amorphous In-Zn oxide (In:Zn = 1:5), Zn atom (with a share of the trapped electrons; neighbours O at 1.93 and 1.96 Å; nearest metal Zn at 2.51 Å; 1.59 Å from the defect) at an O vacancy with one H 2.7 Å away (charge -1; as H on metal; the missing O was bonded to 4 Zn; the metals nearest to the vacant site are Zn at 1.6 Å, Zn at 1.7 Å, Zn at 1.7 Å, Zn at 2.8 Å and Zn at 3.1 Å) by r2SCAN meta-GGA (remark: such values missed their lab check; a learned potential made the glass; metals trap two of the electrons, and in HSE06 such forms are almost never as stable as charge +1) => quadrupole coupling C_Q of ⁶⁷Zn 44.4 MHz, field-gradient asymmetry η 0.14
hydroxylated m-HfO2(-111) with 2.3 terminal OH, 2.3 bridging OH and 2.3 H2O per nm², C atom (in C6H19HfN3; bonded to 3 H and N; C-N 1.46 Å; one of 4 alike) of reacted Hf(NMe2)4 (split into C6H19HfN3 (with H from the slab, on Hf and O) and C2H7N (with H from the slab, with no bond to the surface)), surface coverage 0.76 nm⁻² by HSE06 ΔSCF on r2SCAN+rVV10 geometries (remark: not checked against measurements; other products may be lower) => core-level C 1s binding-energy shift (relative to C bonded to 3 H and N in gaseous Hf(NMe2)4, a mean over 8 such atoms) -0.98 eV
amorphous 1:3:6 indium-gallium-zinc oxide, O atom (neighbours Ga at 1.88 Å (which has 4 O), Zn at 2.06 Å (4 O), Zn at 2.09 Å (4 O), In at 2.17 Å (5 O); 2.38 Å from the defect) at an O vacancy (charge +2; the missing O was bonded to 1 Ga and 3 Zn; nearest metals Zn at 2.2 Å, Ga at 2.3 Å, Zn at 2.5 Å, Zn at 2.6 Å and Ga at 3.1 Å) by LAK on r2SCAN geometries (remark: such values missed their lab check; a learned potential made the glass; includes a lasting rearrangement of the glass) => quadrupole coupling C_Q of ¹⁷O -2.16 MHz, field-gradient asymmetry η 0.66
t-phase ZrO2 (P42/nmc) with 12.5% Sc (cation-site basis) and 3.12% compensating O vacancies (O-site basis), +2% biaxial strain relative to the polar phase's (111) plane, lowest-energy orientation for this phase, one Zr28Sc4O62 SQS cell by r2SCAN+rVV10 (remark: the tetragonal cell is distorted, and is tetragonal only on average) => effective coordination number of Sc 5.9, mean bond length of Sc 2.141 Å, effective coordination number of Zr 6.6, mean bond length of Zr 2.150 Å, effective coordination number of O 3.4, mean bond length of O 2.152 Å